Computed values

crystal & symmetry & system & method & result \\
\hline
LaAlGe & I41md & (001) surface, ending in half a plane of La over Ge & r²SCAN & vacuum work function 2.65 eV \\
C₂₀H₁₄O₂ & #2 & S-on-O substitution (S_O) & HSE06 & (+/0) CTL above the VBM 0.29 eV; donor ionization energy (+/0) 3.29 eV \\